DFT results

## H-terminated Ge(001)-(2×1) under −1.5% in-plane strain, reaction H* + H* → H2(g) (recombinative desorption) with one atom from each of two neighbouring top atoms that aren't dimerised (GeH-H and GeH-H), in-plane supercell area 2.48 nm²
HSE06-D3(BJ)//r²SCAN+rVV10 results
remark: r2SCAN+rVV10 missed its lab check on barriers; a lower path may exist
energy barrier: 2.14 eV
Ea,rev (from an intermediate): 2.20 eV

## Li₂Pt (space group No. 191), r²SCAN geometry
r²SCAN+SOC + Boltzmann transport with a constant mean free path results
remark: the same calculation in r2SCAN missed its lab check; the lattice has imaginary phonons at 295 K in one or more functionals; so anisotropic that a polycrystal's value can lie far from the mean
Hall carrier concentration nH at 295 K (from the magnitude of the mean RH): 2.23 ×10²² cm⁻³
carrier Hall mobility normalised to a mean free path of 1 nm at 295 K: 2.02 cm² V⁻¹ s⁻¹